DFT results

| compound | case | experiment | theory | n_BSE(589 nm) |
|---|---|---|---|---|
| wurtzite AlAs | uniaxial strain ε = +2.4% along [0001] | unstrained AlAs (zincblende, F-43m): refractive index = 3.1 (300 K) | G0W0+BSE | 3.263 |